crystal & space group & case & theory & remark & result & lab value \\
\hline
Ga$_2$Al$_2$As$_3$Bi & Pm & substitutional P on the As site (P$_{\mathrm{As}}$) (site 2 of 3), 1 in every 12 substituted & GGA-PBEsol & - & substitution energy -0.1 eV & - \\
SnGeO$_4$(010) slab & Cmmm & 6.6 Å thick film & HSE06@PBE & - & ionization potential 9.1 eV & - \\
Y$_3$Sc$_4$InN$_8$ & Pm & neutral Y vacancy defect (v$_{\mathrm{Y}}$) (site 3 of 3), vs. pure elements, 32 atoms/cell & r²SCAN & doubtful: it includes the strain energy of another functional's geometry & defect formation energy 9.6 eV & - \\
kyanite (Al$_2$SiO$_5$) & - & neutral O vacancy defect (v$_{\mathrm{O}}$) (site 5 of 10), 32-atom host supercell & HSE06@PBE & - & calculated widest gap near the Fermi level 4.535 eV; calculated gap between filled and empty levels 4.535 eV & undoped Al2SiO5 (kyanite, P-1): band gap = 9.4 eV (300 K, normal-incidence specular reflectance) \\